Simulation summary

[HSE] Pd6Sb2P(10-10) surface (space group P-62m), 12.0 Å film: electron work function = 4.65 eV
[DFT-LDA] Al2Ni(100) surface (space group I4/mmm), 4.0 Å film: electron work function = 4.55 eV
[r²SCAN+D3(BJ)] Sn2TaS4Se2 (space group C2/m), two-dimensional crystal, 1 layer: electron work function = 5.43 eV
[MGGAC] NiPd2Ge4(10-11) surface (space group R-3m), 9.9 Å film: electron work function = 4.91 eV
[GGA-PBEsol] PbCuY(10-10) surface (space group P6_3mc), 11.8 Å film: electron work function = 4.46 eV
[SOGGA] CuNi3Co2(0001) surface (space group P-3m1), 18.2 Å film: electron work function = 4.96 eV
[HSE] GaNi8Pt2(100) surface (space group C2/m), 12.3 Å film (remark: doubtful): electron work function = 4.55 eV
[GGA-PBEsol] PtRu3GeSi3(110) surface (space group P4mm), 8.5 Å film: electron work function = 4.88 eV